We ran DFT (r2SCAN) on Hg substituting for Ga (site 2 of 3) in Ca2Ir3ZnGa4 in P-4m2 (1 in 16) and found that its substitution energy is 1.87 eV.
We ran r²SCAN+rVV10 on a cadmium dopant on a palladium site in PdCa3Ba in Pm-3m (sublattice concentration 1/8) (remark: doubtful) and found that its substitution energy is 1.17 eV.
When In substituting for Al (site 6 of 10) in AgAl5 in P3m1 (1 in 40) is calculated with DFT-PBEsol, the substitution energy is 0.68 eV.
We ran DFT-PBEsol on a nickel dopant on an aluminum site (site 3 of 3) in Al3Ag4 in I4mm (sublattice concentration 1/15) and found that its substitution energy is -0.98 eV.